* single-electron reduction of the dication [TiF2(H2O)4]²⁺ to the monocation [TiF2(H2O)4]⁺ in aqueous solution: ωB97M-V/C-PCM//B3LYP-D4 with no outer waters and a literature proton hydration energy (remark: the same calculation in ωB97M-V/SMD missed its lab check) standard electrode potential vs SHE 1.61 V
* fluorine substituting for oxygen in amorphous indium gallium zinc oxide (In:Ga:Zn = 1:4:1), at an O site originally bonded to Zn at 1.96 Å, Zn at 1.98 Å, Ga at 2.02 Å, In at 2.17 Å: DD-PBE0 (remark: a learned potential made the glass; not checked against measurements; one site in one model) Fermi level, counted upwards from the conduction band minimum, at which the ion takes two electrons and parts into a neutral O vacancy and a distant ion (charge +1) -0.17 eV